First-principles data

compound	case	functional	remark	result
*SiH3Br → *SiH2Br + *H on Mo3Si(110) (Si-terminated)	-	harmonic transition-state theory on optB88-vdW//rev-vdW-DF2	the same calculation in rev-vdW-DF2 missed its lab check on barriers; it probably has a faster way to split	200 °C forward rate constant, log10(k/s⁻¹) 10.7; 300 °C forward rate constant, log10(k/s⁻¹) 11.2; 400 °C forward rate constant, log10(k/s⁻¹) 11.5; log10 of the reactive sticking coefficient at 300 °C 0.0
gaseous NiI2	name: nickel diiodide	ωB97M-V//ωB97X-D3(BJ)	-	ground state multiplicity M 3